First-principles data

CsNb8Si2Te8 in P4/m, #83
functional: r2SCAN+rVV10
calculated density: 6.29 g/cm^3
ΔE vs. competing phases: -54 meV per atom
cohesion energy: 5.25 eV/atom
DOS at the Fermi level: 0.15 per eV per atom

Zr4NbN5 in I4/mmm
functional: DFT-r2SCAN
net magnetization: 0.0 μB/atom